{"formula": "sodium orthothioborate", "sg": "C2/c, #15", "case": "neutral missing sodium atom (site 1 of 2), 28-atom cell", "xc": "HSE", "calculated width of the largest electronic gap close to E_F [eV]": 3.005, "calculated ε(lowest unoccupied) − ε(highest occupied) [eV]": 0.000, "net μ_spin per cell [μ_B]": 1, "largest single-site spin moment (m_max) [μ_B]": 0.090}
{"formula": "Hf1 S5 Se3 Sn3", "sg": "Pm, #6", "xc": "HSE06+D3", "calculated minimum direct band gap [eV]": 1.613}
{"formula": "Pd3TeSe3", "sg": "Cm", "xc": "r²SCAN+SOC", "remark": "doubtful: it includes the strain energy of another functional's geometry", "mixing energy relative to Pd₃Te₄ and Pd₃Se₄ in the C2/m structure [meV per atom]": 10.77}
{"formula": "As1 La1 Pd1 Rh1 Sb1", "case": "(100)-oriented film, about 9 Å thick (on the ordered crystal's own axes)", "xc": "GGA-PBEsol", "DOS near E_F (about ±0.2 eV) [states/eV per atom]": 0.620}
{"formula": "Ga1 Mg4 Sn3", "sg": "P4/mmm, #123", "case": "neutral missing tin atom (site 2 of 2), 32-atom cell", "xc": "r²SCAN", "average outward breathing displacement of the defect's nearest neighbours [angstrom]": -0.083, "maximum host-atom displacement [angstrom]": 0.160}
{"formula": "Nb1 W3(110) surface", "sg": "Fm3̄m, #225", "case": "9.0 Å film", "xc": "HSE12s+SOC", "DOS near E_F (about ±0.2 eV) [states/eV per atom]": 0.506}
{"formula": "As1 Ba1 F1 Mg1(100) surface", "sg": "P4/nmm, #129", "case": "13.1 Å film", "xc": "r²SCAN", "electron affinity χ [eV]": 2.06}
{"formula": "F1 Se1 Zn1(100) surface", "sg": "C2, #5", "case": "10.2 Å film", "xc": "HSE", "average distance from each atom to its closest neighbor [angstrom]": 2.057, "film thickness measured between the outermost atomic centers [angstrom]": 7.713, "shortest interatomic distance [angstrom]": 1.868}
{"formula": "Br4 Co3 Rh1 Te4", "sg": "R3m, #160", "xc": "r²SCAN+rVV10", "heat of formation [eV/atom]": -0.46}
{"formula": "Y2PbTe4", "sg": "P-1", "case": "neutral H interstitial, 35-atom cell", "xc": "HSE", "calculated width of the largest electronic gap close to E_F [eV]": 1.155, "calculated ε(lowest unoccupied) − ε(highest occupied) [eV]": 0.000}
{"formula": "Cr1 O1 Zr3", "sg": "Cmcm, #63", "xc": "r²SCAN", "bulk modulus B [GPa]": 155}
{"formula": "Pb5 S6 Sn1", "sg": "C2/m, #12", "xc": "GGA-PBEsol", "mean atomic volume [Å^3/atom]": 25.4}
{"formula": "Ni2 Sr1 Zn3", "sg": "P6/mmm, #191", "case": "platinum-on-nickel substitution, 1 in 12", "xc": "mBEEF", "DOS near E_F (about ±0.4 eV) [states/eV per atom]": 0.462}
{"formula": "As1 Cu2 P1 Si2 Zr2", "sg": "P4mm, #99", "case": "neutral missing phosphorus atom, 32-atom cell", "xc": "r²SCAN+SOC", "DOS near E_F (about ±0.4 eV) [states/eV per atom]": 0.215}
{"formula": "B1 Ba4 O7", "sg": "P1, #1", "case": "middle pair", "xc": "r²SCAN+D4", "pair binding energy (negative = bound) [eV]": -0.718}
{"formula": "Ge1 Hf2 Ni1 Si1(010) surface", "sg": "C2/m, #12", "case": "7.7 Å film", "xc": "BEEF-vdW", "calculated band gap [eV]": 0.00}
{"formula": "Au1 Co1 Sn4(101) surface", "sg": "P4/mmm, #123", "case": "14.8 Å film", "xc": "r²SCAN+rVV10", "work function φ [eV]": 4.35}
{"formula": "N3 O2 Ti8(110) surface", "sg": "C2/m, #12", "case": "5.0 Å film", "xc": "PBEsol+DMFT", "maximum long-time d-shell magnetic moment in the paramagnetic phase [μ_B]": 0.405, "largest instantaneous d-shell magnetic moment [μ_B]": 1.633, "quasiparticle mass enhancement factor m*/m_b": 1.284}
{"formula": "Nb1 Si6 Ta1 W1(100) surface", "sg": "Fmm2, #42", "case": "9.2 Å film", "xc": "r²SCAN", "DOS near E_F (about ±0.2 eV) [states/eV per atom]": 0.342}
{"formula": "MgCd2ZnSe4", "sg": "Pm", "case": "neutral H interstitial, 32-atom cell, from the pure elements", "xc": "r²SCAN", "formation enthalpy [eV]": 1.84}
{"formula": "LiC₂HO₂(010) surface", "sg": "P1̄, #2", "case": "9.4 Å film", "xc": "CHGNet 0.3.0+D3(BJ) (machine-learned potential)", "surface energy σ [J m-2]": 0.39}
{"formula": "Bi2 P1 Ti6(101̄0) surface", "sg": "P6̄2m, #189", "case": "12.5 Å film", "xc": "HSEsol+SOC", "work function φ [eV]": 4.01}
{"formula": "ordered InP₀.₄As₀.₆(100) surface", "sg": "C2, #5", "case": "14.2 Å film", "xc": "r²SCAN+SOC", "remark": "doubtful: it includes the strain energy of another functional's geometry", "surface energy σ [J m-2]": 0.93}
{"formula": "MgTiIrAl", "sg": "F-43m", "case": "Tl substituting for Al, 25% Tl", "xc": "HSE", "calculated width of the largest electronic gap close to E_F [eV]": 1.366, "calculated ε(lowest unoccupied) − ε(highest occupied) [eV]": 1.366}
{"formula": "Co1 La3(001) surface", "sg": "Pnma, #62", "case": "16.2 Å film", "xc": "r²SCAN", "work function φ [eV]": 2.52}
{"formula": "Mo3 Nb2 S7 Se3", "sg": "Cm, #8", "xc": "TM", "DOS near E_F (about ±0.4 eV) [states/eV per atom]": 0.270}
{"formula": "scandium monoantimonide", "sg": "P6₃/mmc, #194", "case": "neutral argon at an interstitial site, 32-atom cell", "xc": "HSE", "DOS near E_F (about ±0.4 eV) [states/eV per atom]": 0.128}
{"formula": "RhPdAgIn", "sg": "F-43m", "case": "Ni substituting for Pd, 1 in 8", "xc": "r²SCAN", "DOS near E_F (about ±0.4 eV) [states/eV per atom]": 0.341}
{"formula": "Cu4 Mn1 S5", "sg": "I4̄, #82", "xc": "GGA-PBEsol", "mean atomic volume [Å^3/atom]": 16.8}
{"formula": "Ca2 O5 W1", "sg": "C2, #5", "case": "silver-on-calcium substitution, 1 in 8", "xc": "HISS", "remark": "doubtful: the cell isn't fully relaxed", "calculated width of the largest electronic gap close to E_F [eV]": 3.045, "calculated ε(lowest unoccupied) − ε(highest occupied) [eV]": 3.045, "net μ_spin per cell [μ_B]": 1, "largest single-site spin moment (m_max) [μ_B]": 0.534}
{"formula": "LiHg2AlSe4", "sg": "I-4", "case": "neutral Hg-on-Li antisite, 40-atom cell, from the pure elements", "xc": "GGA-PBEsol", "formation enthalpy [eV]": 2.50}
{"formula": "ordered In₀.₅Ga₀.₅Se", "sg": "R3m, #160", "case": "aluminum-on-gallium substitution (site 1 of 2), 1 in 8", "xc": "HSE06+D3(BJ)", "calculated width of the largest electronic gap close to E_F [eV]": 1.398, "calculated ε(lowest unoccupied) − ε(highest occupied) [eV]": 1.398}